Calculated properties

Formula & System & Method & Remark & Result \\
\hline
Cl/Au(100) with 17.8 Cl atoms nm⁻² adsorbed on the originally clean surface & reaction Cl(g) → Cl(surface), lateral cell area of 1.34 nm² & r2SCAN+rVV10 & this method missed its lab check; a lower structure may exist; a rebuilt layer, which a real surface needn't reach & mean reaction energy between zero coverage and this coverage -2.13 eV \\
monoclinic HfO$_2$ & Cu interstitial defect complexed with a Sr-on-Hf substitution, charge +2, spin 1/2, about C1 symmetry, nucleus: Hf with 7 O at 2.01 to 2.33 Å, 2.08 Å from the atom with the most spin & HSE06 & the isotropic part lacks core polarization & ¹⁷⁷Hf A-tensor eigenvalue of smallest magnitude -25.4 MHz; principal component of A(¹⁷⁷Hf) with the second-largest magnitude -27.0 MHz; largest-magnitude principal value of the ¹⁷⁷Hf hyperfine tensor -28.6 MHz \\
the reaction SiCl4* → SiCl3* + Cl* on Ni/Si-terminated NiSi(111) precovered with 1.9 (EtCp) per nm² & 1.54 nm² cell & rev-vdW-DF2 & - & silicon-chlorine distance in the activated complex (bond being broken) 2.11 Å; rigid-slab imaginary frequency at the first-order saddle point, given as a positive number 110 cm^-1; net Bader charge of the adsorbate at the transition state -0.34 e; change in forward activation energy on including zero-point energy -0.03 eV \\
step in which adsorbed CHC(O)O and adsorbed O react to give adsorbed CC(O)O and adsorbed OH on Ir(100) & - & harmonic transition-state theory on RPBE//rev-vdW-DF2 & - & log10(k$_f$/s⁻¹) at 200 °C, per site at unit coverages 5.5; log10(k$_f$/s⁻¹) at 300 °C, per site at unit coverages 6.8; log10(k$_f$/s⁻¹) at 400 °C, per site at unit coverages 7.7; log10 of the site-normalized backward rate constant in s⁻¹ at unit coverages, 300 °C 6.8 \\
sinoite (Si$_2$N$_2$O) & vanadium-on-Si substitution, charge 0, spin 1/2, about C1 symmetry, nucleus: N with 2 Si at 1.71 to 1.72 Å and 1 V at 1.84 Å, 1.84 Å from the atom with the most spin & HSE06 & - & a$_{iso}$(¹⁴N) -6.84 MHz; nitrogen-14 anisotropic hyperfine parameter (A∥ − a)/2 -1.61 MHz; net unpaired spin inside the atomic Voronoi polyhedron -0.005 electrons; local s-channel spin population (PAW-sphere projection) -0.003 electrons; N$_p$↑ − N$_p$↓ in the atom's PAW sphere -0.018 electrons \\
the reaction SiF3CH3* → CH3* + SiF3* on Si-terminated Mo5Si3(110) & - & harmonic transition-state theory on RPBE//rev-vdW-DF2 & the reactant is unbound in this method, so this means little & log10 of the forward rate constant in s⁻¹ at 200 °C -11.8; log10 of the forward rate constant in s⁻¹ at 300 °C -7.8; log10 of the forward rate constant in s⁻¹ at 400 °C -5.0 \\
single Ge adatom on bare α-quartz SiO$_2$(0001), closed by siloxane bridges & - & rev-vdW-DF2 & not checked against measurements & adatom adsorption energy, E$_{ads}$ = E(slab+atom) − E(slab) − E(atom) -0.353 eV \\
Si(100)-(2×1), with one OH and one H on each dimer, and every OH on the same side of the row & C atom (bonded to 3 H and N; one of 6 alike) of intact adsorbed Al(NMe2)3, coverage 0.85 per nm² & HSE06 ΔSCF on r2SCAN+rVV10 geometries & not checked against measurements; the surface is metastable, as it has a lower form; at best metastable, as a reacted form is lower & C 1s core-level shift (CLS) with respect to carbon bonded to 3 H and one N in the free tris(dimethylamido)aluminium molecule -1.31 eV \\
the gas-phase insertion TiCpCl3 + SiF2 → Ti(SiClF2)CpCl2 & - & ωB97X-D3(BJ) & - & length of the reacting Ti–Cl bond in the first reactant 2.21 Å; Mayer bond order (MBO) of the reactive Ti–Cl bond in the first reactant 1.14; q(Ti) (Hirshfeld, reactant 1) 0.35 e \\
•Si≡C3 defect near the Al$_2$O$_3$/4H-SiC(0001) interface & 0.9 Å into the 4H-SiC from interface 1, the Si face, (0001), of 4H-SiC against Al2O3, total charge -1, reaction: among the atoms of Si-H + H in a bond of the channel, a step that breaks C-H, Si-H, O-Al and Al-O and forms Si-C, Si-H, O-Al, Al-O, Al-H, Al-O, O-Al and Al-H & HISS + transition-state theory with a kT/h prefactor & one path at one site in one model; a more direct path may be much lower; more than one step, with one saddle converged; not checked against measurements & log10 of the ZPE-corrected forward rate constant in s⁻¹ at 125 °C -0.1; log10 of the ZPE-corrected forward rate constant in s⁻¹ at 400 °C 5.4; log10 k_−1 (k_−1 in s⁻¹, reverse step, ZPE-corrected) at 125 °C -34.4; log10 k_−1 (k_−1 in s⁻¹, reverse step, ZPE-corrected) at 400 °C -14.8 \\
GaP & Hf-on-Ga substitution, charge -1, spin 1, about C3v symmetry, nucleus: Ga with 4 P at 2.34 to 2.37 Å, 3.91 Å from the atom with the most spin, mean of 3 alike & HSE06 & the isotropic part lacks core polarization & ⁶⁹Ga isotropic hyperfine coupling 131 MHz; ⁶⁹Ga anisotropic hyperfine parameter b (A∥ = a + 2b) 1.56 MHz \\
splitting of surface-bound Ti(CH$_3$)Cl$_3$ into surface-bound Ti(CH$_3$)Cl$_2$ and one chlorine adatom on the Si termination of C54-TiSi$_2$(111) precovered with CH$_3$ at an areal density of 8.8 nm⁻² & simulation cell of 1.36 nm² in the surface plane & optB88-vdW//rev-vdW-DF2 & the same calculation in rev-vdW-DF2 missed its lab check on clean surfaces' barriers; the barrier may be too high, as the path starts above the reactants' lowest state; the surface itself rearranges; the layer rearranges into a higher form than its reference, and a lower one may exist; may include a further rebuilding of the surface & apparent activation barrier, referenced to the gas-phase reactant 1.58 eV \\
amorphous InGaZnO$_4$ surface with 6.9 OH groups per nm² & band of the bend of OH bonded to Ga (the lower in wavenumber of 2 such; one mode per cell) at the reacting site before the step O-H* + O-AlMe2* → (O)2AlMe* + CH4 (earlier: AlMe3 monomer binds at O-H and loses Me as CH4), lateral cell size 1.2 nm² & r2SCAN+rVV10 & such values missed their lab check in r2SCAN+rVV10; one small patch, and a learned potential made the glass; noisy force constants & harmonic frequency 855 cm^-1; harmonic wavenumber with deuterium substituted for hydrogen 622 cm^-1 \\
excess Ti atom in non-crystalline Al$_3$O$_3$N & +2 charge state, Fermi level at the middle of the gap, averaged over supercells using the most stable site in each & DD-PBE0 on r2SCAN geometries & not checked against measurements; a learned potential made the glass & solution energy referenced to the isolated Ti atom -5.03 eV \\
non-crystalline In-Ga oxide of metal composition In:Ga = 1:2 & O atom (bonded to 1 In and 3 Ga; 3.52 Å from the defect) at an O vacancy (charge 0; the missing O was bonded to 2 Ga; nearest metals Ga at 1.6 Å, Ga at 1.7 Å, Ga at 2.6 Å, In at 3.3 Å and In at 3.5 Å) & r2SCAN & not checked against measurements; a learned potential made the glass; with the core hole its sign may differ & initial-state O 1s binding energy relative to the average for oxygen in the defect-free film 0.57 eV; O 1s BE shift (initial state only, same atom, defective minus pristine) -0.14 eV \\
F- and NH-bearing β-Si$_3$N$_4$(0001) (6.0 and 6.0 per nm² respectively) & one impact of a neutral 50 eV Ar atom, normal incidence, aimed 0.1 Å from the highest Si atom, on a line passing 0.93 Å from an F 1.1 Å above the top and 0.10 Å from an Si 0.1 Å below the top, slab at 0 K, depths below the host's highest atom, negative above it & r2SCAN molecular dynamics & one trajectory, not a mean & projectile depth at 26.1 fs -1.08 Å; projectile depth at 39.7 fs -0.96 Å; projectile depth at 58.6 fs -1.40 Å; projectile depth at 76.5 fs -1.98 Å; projectile depth at 93.5 fs -2.58 Å; projectile depth at 110.2 fs -3.19 Å \\
Mo(110), with half a layer of O in threefold hollows (2×1) & O atom (in C3H7O; bonded to C, and to 3 Mo of the surface) of reacted Ti(OiPr)4 (split into C9H21O3Ti (on Mo and O) and C3H7O (on Mo)), coverage 0.55 per nm² & RPBE ΔSCF on r2SCAN+rVV10 geometries & not checked against measurements; other products may be lower & core-level O 1s binding-energy shift (relative to O bonded to C and Ti in gaseous Ti(OiPr)4, after adding the adsorbate-free surface's work function) 0.56 eV \\
ZnTe & Ge-on-Zn substitution, net magnetization 0 μB (q = +2), 1 μB (q = +1) & r2SCAN & from an extrapolated curve; such barriers missed their lab check, and real ones can be far lower & classical barrier for electron capture at charge state +2 (configuration-coordinate diagram) 1.46 eV \\
AlN, layered hexagonal, buckling suppressed by constraint, cation-site dopants Mg (25%) and V (12.5%) & stress-free, Al$_{30}$Mg$_{12}$V$_6$N$_{48}$ SQS supercell, one configuration & r2SCAN & not checked against measurements & unit-cell dimension a 3.364 Å; unit-cell dimension along the c axis 4.185 Å \\
elementary step *CH$_3$CCHC → *CH$_2$CCHC + *H over Sc/Si-terminated ScSi(010) (lattice parameters ordered c < a < b) & - & rev-vdW-DF2 & - & carbon-hydrogen distance in the activated complex (bond being broken) 1.96 Å; rigid-slab imaginary frequency at the first-order saddle point, given as a positive number 642 cm^-1; net Bader charge of the adsorbate at the transition state -2.39 e; change in forward activation energy on including zero-point energy -0.17 eV \\
the gas-phase abstraction Rh(EtCp)(cod) + OH → Rh(cyclo[CH2CH2CHCHCH2CHCHCH])(EtCp) + H2O & cod: 1,5-cyclooctadiene & PBE0-D3(BJ)//ωB97X-D3(BJ) & the same calculation in ωB97M-V missed its lab check on transition metals' reaction enthalpies & ΔH$_{rxn}$ at 298 K -121.6 kJ mol⁻¹ \\
O-vacancy complex with 2 N in place of 2 neighboring O, near the interface between amorphous Al$_2$O$_3$ and the amorphous InGaZn$_4$O$_7$ beneath it & a-Al$_2$O$_3$ side of interface 1, d = 0.1 Å & r2SCAN & one site in one model; a metastable level in HSE06; the glass itself may hold the carrier; involves a charge at which two N have bonded as N2 or its anion; the defect moves or rebonds away from this site; includes a wider rearrangement of the stack; the same calculation in HSE06 missed its lab check & thermodynamic charge-state transition energy (+3/+2) measured from the valence band top of amorphous InGaZn$_4$O$_7$ 1.14 eV \\
Ga$_2$O$_3$(010) (β phase, clean surface) & band of the rock of CH3 bonded to Si (the highest in wavenumber of 3 such; 3 modes per cell) at the reacting site after the step SiMe3(NMe2) → SiMe3* + NMe2*, lateral cell size 1.4 nm² & rev-vdW-DF2 & not checked against measurements; the product may have lower forms & surface-normal component of the infrared intensity per cell 62 km/mol \\
an extra Rh atom in amorphous HfAl2O5 & charge 0, mean over cells' lowest sites & r2SCAN+rVV10 on r2SCAN geometries & not checked against measurements; a learned potential made the glass; the glass settled further in some cells & dissolution energy relative to bulk Rh 2.52 eV; solution energy referenced to the isolated Rh atom -3.27 eV \\